DFT results

Compound	Case	Functional	Remark	Result
non-crystalline In–Ga–Zn oxide with [In]:[Ga]:[Zn] = 5:1:6	In atom (bonded to 5 O; to 4 O without the defect; 2.82 Å from the defect) at interstitial H (charge -1; as a hydroxyl; nearest metals Zn at 2.5 Å, Zn at 2.6 Å, Ga at 2.7 Å, In at 2.7 Å and In at 2.8 Å)	HSE06 on r2SCAN geometries	such values missed their lab check, which had only other elements; a learned potential made the glass; it may ionize in a larger cell; metals trap two of the electrons, and in HSE06 such forms are almost never as stable as charge +1; includes a lasting rearrangement of the glass	¹¹⁵In quadrupolar coupling constant C_Q 142 MHz
non-crystalline In–Ga–Zn oxide with [In]:[Ga]:[Zn] = 4:1:1	In atom (bonded to 6 O; 3.90 Å from the defect) at an O vacancy (charge 0; the missing O was bonded to 2 In and 1 Ga; nearest metals In at 1.3 Å, In at 1.9 Å, Ga at 2.6 Å, Zn at 3.1 Å and In at 3.9 Å)	HSE06 on r2SCAN geometries	such values missed their lab check, which had only other elements; a learned potential made the glass	¹¹⁵In quadrupolar coupling constant C_Q 210 MHz
In-Zn-O in the amorphous phase (In:Zn at. ratio 5:1)	In atom (bonded to 6 O; 3.15 Å from the defect) at an O vacancy holding two H (charge +2; as one H on metal and a hydroxyl; the missing O was bonded to 3 In; nearest metals In at 1.9 Å, In at 2.2 Å, In at 2.7 Å, In at 3.1 Å and In at 3.3 Å)	HSE06 on r2SCAN geometries	such values missed their lab check, which had only other elements; a learned potential made the glass	¹¹⁵In quadrupolar coupling constant C_Q 96 MHz
amorphous In-Ga-Zn oxide (In:Ga:Zn = 1:2:1)	In atom (bonded to 6 O; 3.28 Å from the defect) at an O vacancy with one H 3.9 Å away (charge -1; as H on metal; the missing O was bonded to 1 In, 2 Ga and 1 Zn; the metals nearest to the vacant site are Ga at 1.8 Å, In at 2.0 Å, In at 2.2 Å, Zn at 2.5 Å and In at 3.2 Å)	HSE06 on r2SCAN geometries	such values missed their lab check, which had only other elements; a learned potential made the glass; the structure isn't a minimum in HSE06; metals trap two of the electrons, and in HSE06 such forms are almost never as stable as charge +1	¹¹⁵In quadrupolar coupling constant C_Q -290 MHz
non-crystalline In–Ga–Zn oxide with [In]:[Ga]:[Zn] = 3:1:1	In atom (bonded to 6 O; 3.42 Å from the defect) at an O vacancy (charge +2; the missing O was bonded to 1 In, 1 Ga and 1 Zn; nearest metals In at 2.1 Å, Ga at 2.1 Å, Zn at 2.4 Å, In at 3.2 Å and Ga at 3.3 Å)	LAK on r2SCAN geometries	such values missed their lab check, which had only other elements; a learned potential made the glass; the sign means little, as η is near 1	¹¹⁵In quadrupolar coupling constant C_Q 140 MHz
amorphous In$_{2}$O$_{3}$	In atom (bonded to 5 O and 1 H; to 6 O without the defect; 2.40 Å from the defect) at interstitial H (charge -1; as H on metal; nearest metals In at 2.1 Å, In at 2.2 Å, In at 2.4 Å, In at 2.5 Å and In at 3.2 Å)	LAK on r2SCAN geometries	such values missed their lab check, which had only other elements; a learned potential made the glass; usually not the lowest form at this charge; includes a lasting rearrangement of the glass	¹¹⁵In quadrupolar coupling constant C_Q 144 MHz
non-crystalline In–Ga–Zn oxide with [In]:[Ga]:[Zn] = 2:1:2	In atom (bonded to 5 O at 2.06 to 2.23 Å), defect-free, quenched sample 5	r2SCAN	such values missed their lab check, which had only other elements; a learned potential made the glass	¹¹⁵In quadrupolar coupling constant C_Q 273 MHz; EFG asymmetry parameter η 0.80
amorphous In-Ga-Zn oxide (In:Ga:Zn = 5:1:3)	In atom (bonded to 5 O; to 4 O without the defect; 3.30 Å from the defect) at an O vacancy (charge +2; the missing O was bonded to 2 In and 2 Zn; nearest metals Zn at 2.4 Å, In at 2.6 Å, Zn at 2.6 Å, In at 2.7 Å and In at 3.3 Å)	r2SCAN	such values missed their lab check, which had only other elements; a learned potential made the glass; includes a lasting rearrangement of the glass	¹¹⁵In quadrupolar coupling constant C_Q 202 MHz; EFG asymmetry parameter η 0.77
underdense amorphous InGaZnO$_{4}$ of density 5.24 g/cm³	In atom (bonded to 6 O; 3.94 Å from the defect) at an O vacancy with one H 2.5 Å away (charge -1; as H on metal; the missing O was bonded to 1 In and 2 Zn; the metals nearest to the vacant site are Zn at 1.2 Å, In at 1.9 Å, Zn at 2.8 Å, Ga at 3.1 Å and Ga at 3.4 Å)	HSE06 on r2SCAN geometries	such values missed their lab check, which had only other elements; a learned potential made the glass; metals trap two of the electrons, and in HSE06 such forms are almost never as stable as charge +1	¹¹⁵In quadrupolar coupling constant C_Q -352 MHz
In-Zn-O in the amorphous phase (In:Zn at. ratio 1:2)	In atom (bonded to 6 O at 2.08 to 2.42 Å), defect-free, quenched sample 4	r2SCAN	such values missed their lab check, which had only other elements; a learned potential made the glass	¹¹⁵In quadrupolar coupling constant C_Q -138 MHz; EFG asymmetry parameter η 0.52
In-Zn-O in the amorphous phase (In:Zn at. ratio 2:1)	In atom (bonded to 4 O and 1 H; to 4 O without the defect; 2.07 Å from the defect) at an O vacancy holding one H (charge -1; as H on metal; the missing O was bonded to 3 In; nearest metals In at 1.7 Å, In at 2.3 Å, In at 2.5 Å, In at 3.0 Å and In at 3.0 Å)	LAK on r2SCAN geometries	such values missed their lab check, which had only other elements; a learned potential made the glass; the structure isn't a minimum in HSE06; it may ionize in a larger cell; metals trap two of the electrons, and in HSE06 such forms are almost never as stable as charge +1	¹¹⁵In quadrupolar coupling constant C_Q 249 MHz
In-Ga-O in the amorphous phase (In:Ga at. ratio 1:2)	In atom (bonded to 5 O; 3.53 Å from the defect) at interstitial H (charge -1; as H on metal; nearest metals In at 1.9 Å, In at 2.0 Å, Ga at 3.2 Å, Ga at 3.2 Å and In at 3.5 Å)	r2SCAN	such values missed their lab check, which had only other elements; a learned potential made the glass; usually not the lowest form at this charge; includes a lasting rearrangement of the glass; the sign means little, as η is near 1	¹¹⁵In quadrupolar coupling constant C_Q -285 MHz; EFG asymmetry parameter η 0.96
amorphous In-Ga-Zn oxide (In:Ga:Zn = 2:1:1)	In atom (bonded to 5 O; 2.69 Å from the defect) at interstitial H (charge -1; as a hydroxyl; nearest metals Zn at 2.6 Å, In at 2.7 Å, In at 3.0 Å, In at 3.1 Å and In at 3.1 Å)	r2SCAN	such values missed their lab check, which had only other elements; a learned potential made the glass; metals trap two of the electrons, and in HSE06 such forms are almost never as stable as charge +1; includes a lasting rearrangement of the glass; the sign means little, as η is near 1	¹¹⁵In quadrupolar coupling constant C_Q -206 MHz; EFG asymmetry parameter η 0.91
amorphous In-Ga-Zn oxide (In:Ga:Zn = 10:1:1)	In atom (neighbours O at 2.11, 2.17, 2.20 and 2.26 Å; H at 1.92 Å; nearest metal In at 3.16 Å; 1.92 Å from the defect) at interstitial H (charge -1; as H on metal; nearest metals In at 1.9 Å, In at 2.0 Å, Zn at 2.5 Å, In at 3.0 Å and In at 3.6 Å)	HSE06 on r2SCAN geometries	such values missed their lab check, which had only other elements; a learned potential made the glass; usually not the lowest form at this charge	¹¹⁵In quadrupolar coupling constant C_Q 216 MHz; EFG asymmetry parameter η 0.08
non-crystalline In–Ga–Zn oxide with [In]:[Ga]:[Zn] = 2:3:1	In atom (bonded to 5 O; 3.81 Å from the defect) at an O vacancy holding one H (charge +1; as H on metal; the missing O was bonded to 1 In and 2 Ga; nearest metals Ga at 1.8 Å, In at 1.9 Å, Ga at 2.8 Å, Ga at 3.3 Å and Ga at 3.4 Å)	LAK on r2SCAN geometries	such values missed their lab check, which had only other elements; a learned potential made the glass	¹¹⁵In quadrupolar coupling constant C_Q 200 MHz
amorphous In-Ga oxide (In:Ga = 2:1)	In atom (bonded to 6 O at 2.10 to 2.45 Å), defect-free, quenched sample 7	HSE06 on r2SCAN geometries	such values missed their lab check, which had only other elements; a learned potential made the glass	¹¹⁵In quadrupolar coupling constant C_Q 233 MHz